With r²SCAN, we obtain for MgZnAl2Sb2Te2 (P21, No. 4) a K_0 of 48 GPa.

Calculations on MgVSiO4 (Imma) with r²SCAN+U yield a K_0 of 197 GPa.

Calculations on the niobium osmium antimonide NbOsSb (F-43m, No. 216) with r²SCAN yield a K_0 of 196 GPa.

Calculations on the magnesium mercury telluride Mg2HgTe3 (Fdd2, No. 43) with r²SCAN yield a K_0 of 38 GPa.

With r²SCAN, we obtain for the niobium cadmium antimonide Nb12CdSb3 (Fm-3, No. 202) a K_0 of 172 GPa.

With r²SCAN, we obtain for zinc-blende SnGe a K_0 of 55 GPa.

With r²SCAN+rVV10, we obtain for Be2TeSe (Pna21, No. 33) a K_0 of 70 GPa.

Calculations on the yttrium zirconium nitride YZr2N3 (P4/mmm, No. 123) with r²SCAN yield a K_0 of 223 GPa.

With r²SCAN, we obtain for BaSbTe3 (P212121, No. 19) a K_0 of 23 GPa.

With r²SCAN+rVV10, we obtain for Cs2In2O3 (P213) a K_0 of 52 GPa.

Calculations on the titanium tungsten silicide TiWSi4 (P6422, No. 181) with r²SCAN yield a K_0 of 193 GPa.

Calculations on AlSCl (P213, No. 198) with r²SCAN yield a K_0 of 7 GPa.